Compound & Space group & Method & Arithmetic mean of the Voigt and Reuss shear moduli [GPa] & Isotropic Young's modulus in the Voigt–Reuss–Hill (VRH) scheme [GPa] & C$_{11}$ [GPa] & C$_{12}$ [GPa] & C$_{13}$ [GPa] & C$_{33}$ [GPa] \\
\hline
tetragonal O$_2$PbSeTi & P4/mmm & SevenNet-0 (machine-learned potential) & 51.53 & 134.9 & 250.1 & 139.7 & 51.24 & 147.9 \\